According to ωB97M-V//r2SCAN+rVV10, AlCl3/hydroxylated bixbyite In2O3(111), bridging OH density 3.4 nm⁻² (molecular adsorption, coverage 0.56 nm⁻²) (remark: not checked against measurements; counts from the monomer, though the vapour can be largely dimers; at best metastable, as a reacted form is lower in r2SCAN+rVV10) has an adsorption energy (negative if bound) of -3.32 eV. According to r2SCAN+rVV10//rev-vdW-DF2, CH3NH2 adsorbed on the Si-terminated TiSi(210) surface (b < c < a) (remark: the same calculation in rev-vdW-DF2 missed its lab check) has an adsorption energy E_ads (negative = bound) of -1.47 eV and an E_f [CH4(g)/NH3(g)/H2(g) reference] of -0.32 eV. At the RPBE-D3//r2SCAN+rVV10 level, SiH(NMe2)3 adsorbed on Si(111), with one H on each top Si atom (molecular adsorption, coverage 0.87 nm⁻²) (remark: not checked against measurements) shows an adsorption energy (negative if bound) of -0.48 eV. At the vdW-DF2 level, ZnMe2 adsorbed on bare TiN(100) (coverage 0.86 per nm², intact) (remark: the same calculation in r2SCAN+rVV10 missed its lab check) shows an adsorption energy (negative if bound) of -0.44 eV. At the rev-vdW-DF2//r2SCAN+rVV10 level, Ti(NMe2)4 adsorbed on bare MgO(100) (molecular adsorption, coverage 0.71 nm⁻²) (remark: not checked against measurements) shows an adsorption energy (negative if bound) of -0.81 eV. At the rev-vdW-DF2 level, neopentane adsorbed on bare Cu(111) (molecular adsorption, coverage 1.14 nm⁻²) (remark: the same calculation in r2SCAN+rVV10 missed its lab check) shows an adsorption energy (negative if bound) of -0.34 eV. According to r2SCAN+rVV10//rev-vdW-DF2, Al(CH3)F2 on Rh(211) (remark: the same calculation in rev-vdW-DF2 missed its lab check; some starts fell apart, so it may be short-lived; the slab's lower magnetic state isn't used) has an adsorption energy E_ads (negative = bound) of -2.30 eV and an E_form using solid Al and CH4, HF and H2 gases as references of -4.32 eV. At the HSE06-D3//r2SCAN+rVV10 level, O3 adsorbate on (2×1)-reconstructed diamond(100) terminated by one H per surface dimer atom (molecular adsorption, coverage 0.99 nm⁻²) (remark: not checked against measurements; the gap nearly closes, so it's sensitive to the cell and method) shows an adsorption energy (negative if bound) of -0.14 eV. At the CCSD(T)-corrected RPA+rSE//r2SCAN+rVV10 level, HCl adsorbed on 4H-SiC(0001), with one OH on each top Si atom (coverage 1.02 per nm², intact) (remark: not checked against measurements; an idealized termination) shows an adsorption energy (negative if bound) of -0.26 eV. According to RPBE-D3//r2SCAN+rVV10, SiMe2(OMe)2 adsorbed on hydroxylated α-Al2O3(0001), with 15.3 bridging OH per nm² (molecular adsorption, coverage 0.73 nm⁻²) (remark: not checked against measurements) has an adsorption energy (negative if bound) of -0.83 eV. According to RPBE, H2S/Pt(111), clean surface (molecular adsorption, coverage 0.94 nm⁻²) (remark: the same calculation in r2SCAN+rVV10 missed its lab check) has an adsorption energy (negative if bound) of -0.50 eV. According to HSE06-D3//r2SCAN+rVV10, N2O adsorbate on a fluorinated wurtzite-type ZnO(10-10) slab, 11.9 F atoms/nm² (molecular adsorption, coverage 0.75 nm⁻²) (remark: not checked against measurements; the surface is metastable, as it has a lower form) has an adsorption energy (negative if bound) of -0.27 eV. According to RPA@PBEsol//r2SCAN+rVV10, HfCl4 adsorbate on a clean GaAs(110) substrate (molecular adsorption, coverage 0.74 nm⁻²) (remark: not checked against measurements) has an adsorption energy (negative if bound) of -1.06 eV. At the vdW-DF2 level, Mo(NMe2)4 adsorbed on Co(0001), with a full layer of H in fcc hollows (molecular adsorption, coverage 1.19 nm⁻²) (remark: not checked against measurements) shows an adsorption energy (negative if bound) of -1.14 eV. At the rev-vdW-DF2 level, TiBr4 adsorbed on bare NiSi(010), in the setting Pnma, whose b is the shortest axis (coverage 0.89 per nm², intact) (remark: not checked against measurements; may include a relaxation of the slab itself; the thin slab distorts; the surface is metastable, as it has a lower form; at best metastable, as a reacted form is lower in r2SCAN+rVV10) shows an adsorption energy (negative if bound) of -1.97 eV. At the r2SCAN+rVV10//rev-vdW-DF2 level, AlH2(iPr-amd) adsorbed on Al/Ni-terminated NiAl(110) (iPr-amd: N,N'-diisopropylacetamidinate) (remark: the same calculation in rev-vdW-DF2 missed its lab check) shows an adsorption energy E_ads (negative = bound) of -2.74 eV and an E_form using solid Al and CH4, NH3 and H2 gases as references of 4.43 eV. According to rev-vdW-DF2//r2SCAN+rVV10, atomic F/GaP(110), clean surface (adsorbate surface density 0.80 × 10¹⁸ m⁻²) (remark: the same calculation in r2SCAN+rVV10 missed its lab check) has an adsorption energy (negative if bound) of -3.77 eV and an adsorption energy with respect to 1/2 F2(g) of -2.59 eV. At the HSE06-D3//r2SCAN+rVV10 level, Zr(NEtMe)4 adsorbed on hydroxylated anatase TiO2(001), with 4.7 terminal OH per nm² (coverage 0.39 per nm², intact) (remark: not checked against measurements; the gap nearly closes, so it's sensitive to the cell and method; the real surface's reconstruction is left out; at best metastable, as a reacted form is lower in r2SCAN+rVV10) shows an adsorption energy (negative if bound) of -1.27 eV. According to RPBE-D3//r2SCAN+rVV10, Zr(NEtMe)4 adsorbed on amorphous SiO2 with 4.1 OH per nm² (molecular adsorption, coverage 0.69 nm⁻²) (remark: the same calculation in r2SCAN+rVV10 missed its lab check; one small patch, and a learned potential made the glass; the surface is metastable, as it has a lower form; at best metastable, as a reacted form is lower in r2SCAN+rVV10) has an adsorption energy (negative if bound) of -1.51 eV. According to rev-vdW-DF2, MoOCl4 adsorbed on Mo(321) precovered with 10.8 H per nm² (1.11 nm² cell) (remark: this method missed its lab check on clean surfaces; it may split as it lands) has an adsorption energy E_ads (negative = bound) of -5.19 eV and a shift in adsorption energy vs. the clean surface (positive if weaker) of 1.68 eV. According to HSE06-D3//r2SCAN+rVV10, NH3/Si0.5Ge0.5(100) with OH bonded to the dimer Si and H bonded to the dimer Ge, alternating from side to side along the row (molecular adsorption, coverage 0.82 nm⁻²) (remark: not checked against measurements; one random arrangement of the alloy) has an adsorption energy (negative if bound) of -0.70 eV. At the RPA@PBEsol//r2SCAN+rVV10 level, AlCl3 adsorbed on bare monoclinic HfO2(-111) (coverage 0.76 per nm², intact) (remark: not checked against measurements; counts from the monomer, though the vapour can be largely dimers) shows an adsorption energy (negative if bound) of -3.37 eV. According to RPBE//rev-vdW-DF2, Al(CH3)ClF/RhAl(110) with mixed Al/Rh termination (remark: the same calculation in rev-vdW-DF2 missed its lab check; some starts fell apart, so it may be short-lived) has an adsorption energy E_ads (negative = bound) of -0.99 eV and a ΔEf (vs. Al(s), CH4(g), HCl(g), HF(g), H2(g)) of -2.64 eV. At the RPBE level, S atom adsorbed on the clean W(110) surface (adsorbate surface density 0.88 × 10¹⁸ m⁻²) (remark: the same calculation in r2SCAN+rVV10 missed its lab check) shows an adsorption energy (negative if bound) of -5.81 eV.